Calculated properties

diamond cubic elemental silicon [No. 227], substitutional Ni dopant (Ni$_\text{Si}$), charge +1, spin 1/2, about C3v symmetry, nucleus: Si with 4 Si at 2.35 to 2.37 Å, 5.99 Å from the atom with the most spin, mean of 3 alike; HSE06 hybrid DFT (remark: sensitive to the k-mesh); net spin on the atom (in its Voronoi cell): 0.011 electrons; net s spin on the atom (in its PAW sphere): 0.001 electrons; net p spin on the atom (in its PAW sphere): 0.004 electrons